{"compound": "monoclinic HfO2(-111) hydroxylated to 2.3 bridged and 2.3 terminal OH groups/nm²", "system": "surface Hf atom (bonded to 6 O, and to Cl of the adsorbate; 1.5 Å below the adsorbate-free surface's top heavy atom) beside intact adsorbed GeCl4, adsorption density 0.76 nm⁻²", "method": "PBEsol ΔSCF on r2SCAN+rVV10 geometries", "remark": "its lab check passed, but had no case like this; at best metastable, as a reacted form is lower; less sure for a transition metal in a compound", "core-level Hf 4f7/2 binding-energy shift (relative to the substrate's own line) [eV]": 0.27}